Calculated properties

Formula; System; Theory; Remark; Electron affinity from the bulk CBM at the positive polar surface [eV]
a free-standing (101) film of 8 cation layers cut from polar orthorhombic (Pca21) Hf0.5Zr0.5O2; polar axis c, Hf and Zr in alternate planes, with 3 H2O taken up on each face per 37 Å² cell; one-shot HSE06 on r2SCAN+rVV10 orbitals and geometries; "not checked against measurements; it may have no barrier to the lower form; sensitive to the arrangement of H; only metastable; the k-mesh can miss a band edge"; 0.01